Computed values

orthorhombic Ti2TaMoCo8 [Pmm2, #25], vanadium-on-Ti substitution (next to 12 Co, 2 Ta and 2 Ti), 1/4 substitution by r2SCAN+rVV10 (remark: doubtful: it includes the strain energy of another functional's geometry) => substitution energy 0.66 eV
PuH3 [P63/mmc], La substituting for Pu, 1 in 6 by DFT (LDA) => substitution energy -0.58 eV
orthorhombic ordered Ba1.5Sr1.5Mg [Immm, #71] by HISS => average DOS within approximately ±0.2 eV of the Fermi level 0.937 states/eV per atom
tetragonal TiPdAu(100) surface [I4mm, #107], thickness t = 8.3 Å by DFT (LDA) => average DOS within approximately ±0.2 eV of the Fermi level 1.171 states/eV per atom
cubic MoCrMnAl [F-43m, #216] by PBEsol+DMFT => long-time d-shell moment in the paramagnet (maximum over sites) 0.951 Bohr magnetons, largest instantaneous d-electron local moment 2.169 Bohr magnetons, quasiparticle mass enhancement factor m*/m_b 1.967
Sc8TaSbS4 [Amm2] by rev-vdW-DF2 (remark: doubtful: it includes the strain energy of another functional's geometry) => ΔH_f -1.24 eV per atom
monoclinic Ca2W2N5(110) surface [C2/m, #12], thickness t = 14.0 Å by hybrid DFT (HSE06) => theoretical smallest direct gap 0.673 eV
Nb2W8Mo [C2/m] by DFT (PBEsol) (remark: without LO-TO splitting) => highest phonon wavenumber at q = 0 (without LO–TO splitting) 269 1/cm